DFT results

With r2SCAN, we obtain for interstitial N in Ba5Ga6O14 (space group Cmc21) a change of the cell's net moment with one N atom added of 1 μB.
With r2SCAN, we obtain for interstitial N in HfSi2O6 (space group C2/c) a change of the cell's net moment with one N atom added of 1 μB.